Crystal  Case  Theory  Remark  Theoretical change in the band gap on doping (between the host-like band edges) [eV]
cubic BN (F-43m) containing 2.7×10²¹ cm⁻³ substitutional Sn on B sites (3.12% site fraction)  non-SOC calculation, ordered array of neutral impurities, host at its undoped r2SCAN lattice constants  r²SCAN  the same calculation in HSE06 missed its lab check  -0.183
GaSb:P (F-43m, N_P = 5.5×10²⁰ cm⁻³, 3.12% of Sb sites)  periodic impurity array (q = 0), undoped r2SCAN+rVV10 latt. params., w/o SOC  r²SCAN  the same calculation in HSE06 missed its lab check; other states lie between the host-like edges  -0.054
2H-MoSe2 (P63/mmc) with F on 2.08% of the Se sites (6.7×10²⁰ cm⁻³)  bulk layered crystal, periodic array of neutral dopants, at the undoped r2SCAN+rVV10 lattice, site symmetry m, no spin-orbit coupling  LAK on r2SCAN+rVV10 geometries  not checked against measurements; another form is close in energy, and other methods may prefer it; other states lie between the host-like edges  0.006
GaP:In (F-43m, N_In = 7.7×10²⁰ cm⁻³, 3.12% of Ga sites)  non-SOC calculation, ordered array of neutral impurities, host at its undoped r2SCAN lattice constants  TASK on r2SCAN geometries  the same calculation in HSE06 missed its lab check  -0.014
F-43m phase of GaSb with Si-for-Sb substitution at 6.25% of the Sb positions (doping level 1.1×10²¹ cm⁻³)  periodic impurity array (q = 0), undoped r2SCAN+rVV10 latt. params., w/o SOC  r²SCAN  the same calculation in HSE06 missed its lab check  0.005
InSb (F-43m) with Si on 6.25% of the In sites (9.0×10²⁰ cm⁻³)  periodic array of neutral dopants, at the undoped r2SCAN+rVV10 lattice, no spin-orbit coupling  TASK on r2SCAN geometries  the same calculation in HSE06 missed its lab check  -0.171
heavily Mg-doped InAlP2 (P-4m2) with 6.25% substitution on the In sublattice (6.8×10²⁰ cm⁻³)  long-range-ordered alloy, regularly spaced neutral dopants, constrained to the pristine r2SCAN cell, no SO coupling  LAK on r2SCAN geometries  the same calculation in HSE06 missed its lab check  0.017
Ge-doped Zn2SnO4 (P4122) with 3.12% of the Zn sites substituted (7.7×10²⁰ cm⁻³)  neutral impurity under periodic boundary conditions, site surrounded by 6 O, site-symmetry group 2, cell held at the undoped r2SCAN lattice, without spin-orbit coupling  r²SCAN  the same calculation in HSE06 missed its lab check; another form is close in energy, and other methods may prefer it  -0.136
InGaZnO4 (R3m) with Y on 11.1% of the Ga sites (1.4×10²¹ cm⁻³)  crystal with Ga and Zn in separate layers, periodic array of neutral dopants, at the undoped r2SCAN lattice, no spin-orbit coupling  LAK on r2SCAN geometries  the same calculation in HSE06 missed its lab check  0.113
AlAs (F-43m) with S on 3.12% of the As sites (6.8×10²⁰ cm⁻³)  periodic array of neutral dopants, at the undoped r2SCAN lattice, no spin-orbit coupling  r²SCAN  the same calculation in HSE06 missed its lab check  0.009
InAlP2 (P-4m2) with 3.12% of the P sites occupied by S (6.8×10²⁰ cm⁻³)  long-range-ordered alloy, regularly spaced neutral dopants, constrained to the pristine r2SCAN cell, no SO coupling  HSE06 on r2SCAN geometries  this method missed its lab check  -0.013
GaAs:Y (F-43m, N_Y = 6.9×10²⁰ cm⁻³, 3.12% of Ga sites)  non-SOC calculation, ordered array of neutral impurities, host at its undoped r2SCAN lattice constants  LAK on r2SCAN geometries  the same calculation in HSE06 missed its lab check  0.068